Computed values

ordered Mg2.5Zn0.5N2 (space group Pmmn, #59), zinc self-interstitial (Zn_i)
functional: the study of a defect (r2SCAN, against HSE06's band edges)
defect formation energy at mid-gap under the most favorable growth conditions: 0.15 eV
interstitial formation energy at mid-gap (elemental reference): 0.15 eV

AlGaZnO4 (space group Imma, #74), substitutional manganese impurity at the gallium site (MnGa)
functional: the study of a defect (r2SCAN, against HSE06's band edges)
defect formation energy at mid-gap under the most favorable growth conditions: -0.36 eV

BeZn3Se4 (space group P-43m, #215), substitutional iron impurity at the zinc site (FeZn)
functional: the study of a defect (r2SCAN, against HSE06's band edges)
defect formation energy at mid-gap under the most favorable growth conditions: 0.32 eV

ordered Cd0.25Zn0.75S (space group P-43m, #215), gallium interstitial (Ga_i)
functional: the study of a defect (r2SCAN, against HSE06's band edges)
defect formation energy at mid-gap under the most favorable growth conditions: 2.63 eV
interstitial formation energy at mid-gap (elemental reference): 2.63 eV

c-In2O3, lithium interstitial (Li_i)
functional: the study of a defect (r2SCAN, against HSE06's band edges)
defect formation energy at mid-gap under the most favorable growth conditions: -0.77 eV
interstitial formation energy at mid-gap (elemental reference): -2.41 eV

Cd2HgTe3 (space group Cc, #9), silver interstitial (Ag_i)
functional: the study of a defect (r2SCAN+rVV10, against HSE06's band edges)
defect formation energy at mid-gap under the most favorable growth conditions: 0.52 eV
interstitial formation energy at mid-gap (elemental reference): 0.52 eV

KNaS2 (space group P63/mmc), P on S's site
functional: the study of a defect (r2SCAN+rVV10, against HSE06's band edges)
defect formation energy at mid-gap under the most favorable growth conditions: 3.37 eV

Bi2Te3 (space group C2/m), interstitial Br
functional: the study of a defect (r2SCAN+rVV10, against HSE06's band edges)
defect formation energy at mid-gap under the most favorable growth conditions: 1.21 eV
interstitial formation energy at mid-gap (elemental reference): 0.07 eV